amorphous germanium-silicon-arsenic-tellurium-selenium (18 at.% Ge, 10 at.% Si, 9 at.% As, 51.7 at.% Te and 11.3 at.% Se) / a learned potential / density 4.771 g/cm³ / number density 29.47 atoms/nm³ / mean coordination 2.698
a-IGTO (In:Sn:Ga = 47:39:14) / r2SCAN+rVV10 (remark: a learned potential made the glass) / density 6.582 g/cm³ / Young's modulus 116 GPa / mean coordination of the cations 5.62 / mean bond length 2.092 Å / formation energy -1.80 eV/atom
a-Hf34.8La3.4O35.8N25.9 / r2SCAN with HSE06's shift (remark: a learned potential made the glass) / theoretical Tauc gap 3.36 eV / refractive index at 633 nm 2.416
a-Hf20.9Y12.4Ti2.1O64.6 / r2SCAN with HSE06's shift (remark: a learned potential made the glass) / theoretical Tauc gap 4.87 eV / refractive index at 633 nm 2.058
a-Hf19.2Al18.5O54.9N7.5 / r²SCAN (remark: a learned potential made the glass) / static dielectric constant 16.9
a-Si34.8Ba3O41N21.1 / r²SCAN (remark: a learned potential made the glass) / static dielectric constant 6.16
amorphous Hf73Y13Al9Si5 oxynitride with 6% N / r2SCAN+rVV10 (remark: a learned potential made the glass) / density 8.190 g/cm³ / Young's modulus 137 GPa / mean coordination of the cations 6.12 / mean bond length 2.104 Å / formation energy -3.54 eV/atom
amorphous germanium-silicon-selenium (17 at.% Ge, 24 at.% Si and 59 at.% Se) / r2SCAN with HSE06's shift (remark: a learned potential made the glass) / refractive index at 1550 nm 2.500
a-Ta6.5Te25.8O67.7 / r²SCAN (remark: a learned potential made the glass) / static dielectric constant 23.7
a-Ti17.7Hf12.2Al4.1O66 / r²SCAN (remark: a learned potential made the glass) / static dielectric constant 21.4
amorphous germanium-arsenic-selenium (40 at.% Ge, 29 at.% As and 31 at.% Se) / r2SCAN+rVV10 (remark: a learned potential made the glass) / density 4.878 g/cm³ / Young's modulus 37.5 GPa / mean coordination 3.10 / mean bond length 2.464 Å / formation energy -0.0296 eV/atom
a-Al31.3La6.3Ti2O60.4 / r²SCAN (remark: a learned potential made the glass) / static dielectric constant 12.7
amorphous Zn65Sn15Al13Si7 oxide / r²SCAN (remark: a learned potential made the glass) / static dielectric constant 12.1
a-Al24.3Hf13.1O62.6 / r²SCAN (remark: a learned potential made the glass) / static dielectric constant 12.3
a-Zn21.9Sn14.2Mg6.9O57.1 / r²SCAN (remark: a learned potential made the glass) / static dielectric constant 15.0
a-Si31Ba3.4O65.5 / r2SCAN+rVV10 (remark: a learned potential made the glass) / density 2.676 g/cm³ / Young's modulus 59.5 GPa / mean coordination of the cations 4.28 / mean bond length 1.813 Å / formation energy -3.01 eV/atom